compound & space group & case & method & result \\
\hline
AlTa$_{2}$W$_{2}$ & I4/mmm, tetragonal & - & PET-OMat-S (machine-learned potential) & softest optical mode frequency at q = 0 (negative if unstable) 95.65 cm^-1 \\
AuNaORb$_{2}$ & P4/mmm, tetragonal & - & SevenNet-l3i5+D3(BJ) (machine-learned potential) & softest optical mode frequency at q = 0 (negative if unstable) 32.49 cm^-1 \\
ordered Zr$_{0.5}$Ti$_{0.25}$Hf$_{0.25}$N & P3m1, trigonal & - & PBEsol & softest optical mode frequency at q = 0 (negative if unstable) 102.7 cm^-1; ρ$_{ph}$(300 K) in the ab plane 29.61 μΩ cm; phonon resistivity ρ$_{ph}$ parallel to c at room temperature 10.16 μΩ cm; electron-phonon coupling constant λ 0.352; 300 K electron mean free path 8.844 nm \\
BiCs$_{2}$F$_{5}$O & I4mm, tetragonal & - & r²SCAN+D3(BJ)-ATM & softest optical mode frequency at q = 0 (negative if unstable) 48.90 cm^-1; one-third of the trace of the high-frequency dielectric tensor 2.255; n$_{∞}$ (orientational average) 1.502; birefringence Δn (n$_{e}$ − n$_{o}$) 0.034 \\
ordered Sn$_{0.125}$Ge$_{0.625}$Si$_{0.25}$ & Cmm2, orthorhombic & - & PET-OMat-S (machine-learned potential) & softest optical mode frequency at q = 0 (negative if unstable) 63.22 cm^-1 \\
K2MgH3F & Immm & - & r²SCAN+D4 & softest optical mode frequency at q = 0 (negative if unstable) 114.9 cm^-1; one-third of the trace of the high-frequency dielectric tensor 2.627; n$_{∞}$ (orientational average) 1.621 \\
CdCu$_{2}$GeSe$_{3}$Te & Cm, monoclinic & - & PBEsol & softest optical mode frequency at q = 0 (negative if unstable) 43.35 cm^-1 \\
ordered Sr$_{0.5}$Ca$_{0.5}$O & P4/mmm, tetragonal & P = 6 GPa & PBEsol & softest optical mode frequency at q = 0 (negative if unstable) 151.8 cm^-1; average lattice thermal conductivity at room temperature 11.76 W/(m·K); κ$_{ph}$(300 K) perpendicular to the c axis 12.30 W/(m·K); c-axis κ$_{lat}$ at room temperature 10.68 W/(m·K); mean phonon thermal conductivity κ$_{ph}$ at room temperature, excluding phonon-isotope scattering 11.88 W/(m·K) \\
NaZnIrH6 & F-43m & - & PBEsol & softest optical mode frequency at q = 0 (negative if unstable) -119.7 cm^-1; one-third of the trace of the high-frequency dielectric tensor 5.665; n$_{∞}$ (orientational average) 2.380; birefringence Δn (n$_{e}$ − n$_{o}$) 0.000 \\
Al$_{3}$CaRu$_{2}$ & P4/mmm, tetragonal & - & HISS & softest optical mode frequency at q = 0 (negative if unstable) 102.4 cm^-1 \\
Al$_{2}$InN$_{6}$Y$_{3}$ & C2/m, monoclinic & - & r2SCAN & softest optical mode frequency at q = 0 (negative if unstable) -320.7 cm^-1; one-third of the trace of the high-frequency dielectric tensor 7.483; n$_{∞}$ (orientational average) 2.736 \\
Se$_{2}$Sr$_{3}$Te & P$\bar{3}$m1, trigonal & - & PBEsol & softest optical mode frequency at q = 0 (negative if unstable) 71.47 cm^-1; one-third of the trace of the high-frequency dielectric tensor 5.767; n$_{∞}$ (orientational average) 2.401; birefringence Δn (n$_{e}$ − n$_{o}$) -0.014 \\